- IrRu3Sc2 [R-3m, No. 166]: HSE calculated energy band gap 0.00 eV
- MgBeSe2 [Cm]: HSE calculated energy band gap 3.70 eV
- Mg3RhAl3Si2 [P-62m]: HSE calculated energy band gap 0.00 eV
- ordered BeS0.5Se0.5 [P-4m2, No. 115], +1.6% strain applied along the [110] axis: r2SCAN0 calculated energy band gap 4.39 eV